First-principles data

Q: What does r2SCAN+SOC give for Y4Zn3Ga in R-3m (remark: doubtful: it includes the strain energy of another functional's geometry)?
A: The ΔH_f is -0.5 eV/atom.

Task: estimate the r2SCAN result for RhLa2CaS4O2 in P-1, #2.
Answer: ΔH_f -2.1 eV/atom

Q: What does PET-OMat-S (machine-learned potential) give for PdNi7 in P4/mmm?
A: The ΔH_f is 0.0 eV/atom.

Task: estimate the HSE06 result for Y3ScGe8 in C222.
Answer: ΔH_f -0.5 eV/atom

Task: estimate the r2SCAN+rVV10 result for VMoSe2Te2 in Pm, #6.
Answer: ΔH_f -0.5 eV/atom

Task: estimate the LDA result for Zn2AuBaSi in I4mm, #107 (remark: doubtful: it includes the strain energy of another functional's geometry).
Answer: ΔH_f -0.4 eV/atom

Task: estimate the HSE06 result for La2AsTe in P4/mmm (remark: doubtful: it includes the strain energy of another functional's geometry).
Answer: ΔH_f -1.8 eV/atom

Q: What does r2SCAN give for Sn3Ni in P63/m, #176?
A: The ΔH_f is 0.1 eV/atom.

Task: estimate the PET-OMat-S (machine-learned potential) result for Zn2Rh2Ba in I4/mmm, #139.
Answer: ΔH_f -0.3 eV/atom

Task: estimate the LDA result for Ga4InNAs4 in R3m, #160 (remark: doubtful: it includes the strain energy of another functional's geometry).
Answer: ΔH_f -0.3 eV/atom

Task: estimate the MACE-MPA-0 (machine-learned potential) result for BiAcCs2Te4 in P2/m, #10.
Answer: ΔH_f -1.1 eV/atom

Q: What does vdW-DF-cx give for PbO in P63mc, #186 (remark: doubtful: it includes the strain energy of another functional's geometry)?
A: The ΔH_f is -1.1 eV/atom.
In the lab, PbO (phase not stated) shows a formation enthalpy of -52.1 kcal/mol (298 K).